With HISS, we obtain for Co_i in corundum (aluminum(III) oxide) (net spin 0 μB at charge +3 and 1 μB at charge +2, in a metastable form at charge +2) (remark: this method missed its lab check) a transition level above valence band (+3/+2) of 2.58 eV and a transition level below conduction band (+3/+2) of 6.87 eV. Calculations on an O atom (bonded to 2 In and 1 Ga; 3.45 Å from the defect) at interstitial H (charge -1; as a hydroxyl; nearest metals Ga at 2.4 Å, In at 2.5 Å, Zn at 2.5 Å, In at 2.8 Å and In at 2.8 Å) in amorphous InGaZnO4 (cooled at 270 K/ps) with LAK on r²SCAN geometries (remark: such values missed their lab check; a learned potential made the glass; metals trap two of the electrons, and in HSE06 such forms are almost never as stable as charge +1; includes a lasting rearrangement of the glass; the sign means little, as η is near 1) yield a quadrupole coupling C_Q of ¹⁷O of 2.91 MHz. With r²SCAN+rVV10, we obtain for a C atom (in a molecule with no bond to the surface; bonded to 3 H and O; one of 3 alike) of intact adsorbed Si(nPr)(OMe)3 on amorphous SiO2 with 4.1 OH per nm² (coverage 0.69 per nm²) (remark: one small patch, and a learned potential made the glass; the surface is metastable, as it has a lower form) a bond length C-H of 1.09 Å, a bond length C-O of 1.44 Å and a height above the adsorbate-free surface's top heavy atom of 1.9 Å. With ωB97M-V/SMD//B3LYP-D4, we obtain for the first intermediate in the aqueous cleavage of the Si-O bond of Si(OH)3-OSi(OH)3 (a cluster model of SiO2) by water (2 further explicit waters, in pure water, associative path; at this point: adduct) a Si-O Wiberg bond order (bond to the leaving group) of 0.67, an intrinsic atomic orbital charge on the central Si of 1.89 e and an intrinsic atomic orbital charge on the leaving O of -1.03 e.